[DFT (PBE)] LuTe3 (lutetium telluride), free-standing 2D crystal: E_vac − EF = 4.77 eV
[DFT (PBEsol)] Ge, free-standing 2D crystal (remark: doubtful): E_vac − EF = 4.55 eV
[rev-vdW-DF2] ordered W0.5Mo0.5Te2, free-standing 2D crystal: E_vac − EF = 4.64 eV
[PW91] TiSnS4 (titanium tin sulfide), free-standing 2D crystal: E_vac − EF = 6.33 eV